Simulation summary

CH₃OH(ads) → CH₃O(ads) + H(ads) on acetylacetonate-covered Mo(321) (1.8 ligands/nm²), 1.67 nm² cell, acac: acetylacetonate by harmonic transition-state theory on rev-vdW-DF2 (remark: this method missed its lab check on clean surfaces' barriers; the layer has a lower arrangement that the search missed; any barrier to entering the layer is left out) => decadic logarithm of the reactive sticking coefficient at 300 °C in the absence of blocking by the layer 0.0
decomposition of surface-bound CH₃CH₂I to surface-bound CH₃CHI and H on Ir(111) with 2.9 coadsorbed PF₃ per nm², in-plane cell area 1.03 nm² by harmonic transition-state theory on RPBE//rev-vdW-DF2 (remark: any barrier to entering the layer is left out; further bonds break past the saddle) => decadic logarithm of the reactive sticking coefficient at 300 °C in the absence of blocking by the layer -14.5
Ru(acac)2(CO)₂* ⟶ Ru(acac)2(CO)* + CO* over Ru(101̄5) at a precoverage of 8.9 H nm⁻², 1.69 nm² cell, acac: acetylacetonate by harmonic transition-state theory on rev-vdW-DF2 (remark: this method missed its lab check on clean surfaces' barriers; any barrier to entering the layer is left out; may be too fast, as any rise to the separated fragments isn't counted) => decadic logarithm of the reactive sticking coefficient at 300 °C in the absence of blocking by the layer 0.0
RhCl(PF3)2* → RhCl(PF3)* + PF3* on Rh(111) precovered with 11.4 Al atoms/nm², cell cross-section 1.57 nm^2 by harmonic transition-state theory on rev-vdW-DF2 (remark: this method missed its lab check on clean surfaces' barriers; the surface itself rearranges; counts from the reactant's rearranged layer; the top may be too high, as its layer is in a higher form than the reactant's; the search may have missed a lower arrangement of the layer; may be too fast, as any rise to the separated fragments isn't counted) => log10 of the probability of reaction per surface impingement from the gas at 300 °C 0.0